DFT results

[r2SCAN-D4//PBE0-D3(BJ)] the gas-phase reaction Si(NH2)(OMe)3 → Si(NH2)(OMe)2 + OMe (remark: not checked against measurements): DH_298 (bond dissociation enthalpy) = 476.8 kJ/mol
[CCSD(T)//PBE0-D3(BJ)] gas-phase reaction AlMe3(OMe2) → AlMe3 + Me2O: DH_298 (bond dissociation enthalpy) = 86.4 kJ/mol
[ωB97M(2)//PBE0-D3(BJ)] gas-phase reaction SnH3(NMe2) → SnH3 + NMe2 (remark: not checked against measurements): DH_298 (bond dissociation enthalpy) = 258.2 kJ/mol
[CCSD(T)//PBE0-D3(BJ)] gas-phase reaction TiF3 → TiF2 + F: DH_298 (bond dissociation enthalpy) = 624.0 kJ/mol
[ωB97M-V//PBE0-D3(BJ)] gas-phase reaction TiCpI3 → TiCpI2 + I (remark: unsure, as CCSD(T) disagrees): DH_298 (bond dissociation enthalpy) = 173.4 kJ/mol, Gibbs free energy of reaction at 298 K and 1 bar = 124 kJ/mol, Gibbs free energy of reaction at 500 K and 1 bar = 90 kJ/mol, Gibbs free energy of reaction at 700 K and 1 bar = 56 kJ/mol
[ωB97M(2)//PBE0-D3(BJ)] gas-phase reaction ScCl3(thf) → ScCl3 + THF, thf: tetrahydrofuran (remark: not checked against measurements): DH_298 (bond dissociation enthalpy) = 166.0 kJ/mol
[ωB97M(2)//PBE0-D3(BJ)] the gas-phase reaction ZnClI → ZnCl + I: DH_298 (bond dissociation enthalpy) = 318.5 kJ/mol
[r2SCAN-D4//PBE0-D3(BJ)] gas-phase reaction SeH(NHtBu) → SeH + NHtBu (remark: not checked against measurements): DH_298 (bond dissociation enthalpy) = 205.2 kJ/mol
[ωB97M(2)//PBE0-D3(BJ)] gas-phase reaction CH2 → CH + H: DH_298 (bond dissociation enthalpy) = 427.5 kJ/mol
[r2SCAN-D4//PBE0-D3(BJ)] gas-phase reaction Ta(O)Me3 → Ta(O)Me2 + Me: DH_298 (bond dissociation enthalpy) = 321.9 kJ/mol
[r2SCAN-D4//PBE0-D3(BJ)] gas-phase reaction TeBr2 → TeBr + Br (remark: spin-orbit coupling is treated only roughly): DH_298 (bond dissociation enthalpy) = 203.7 kJ/mol
[PBE0-D3(BJ)] gas-phase reaction Si(iPr)(OMe)3 → Si(OMe)3 + iPr: DH_298 (bond dissociation enthalpy) = 353.4 kJ/mol, entropy of reaction at 298 K and 1 bar = 199 J/(mol K)